Calculated properties

TiVRhIn (space group F-43m) / r2SCAN+SOC / titanium orbital moment m$_{orb}$ for S ∥ a 0.006 μ_B / vanadium orbital moment m$_{orb}$ for S ∥ a -0.010 μ_B / rhodium orbital moment m$_{orb}$ for S ∥ a -0.004 μ_B